Simulation summary

compound	symmetry	method	min. optical phonon freq. at Γ (imag. as negative) [cm⁻¹]
MgHg2Zn2Te5	Imm2	SevenNet-0 (machine-learned potential)	17.93
KInS	Cmcm	GGA-PBEsol	48.85
AlY6Te2	P-62m, no. 189	PET-OMat-S (machine-learned potential)	59.18
GaLa4Sb	C2/c, no. 15	GGA-PBEsol	39.56
Mn5Co2	C2/c	r²SCAN	146.0
In4SbSe3	I4/mmm, no. 139	GGA-PBEsol	36.45
Cu7Au6	R-3m, no. 166	GGA-PBEsol	33.35
ZrAsS	Immm	LDA	113.6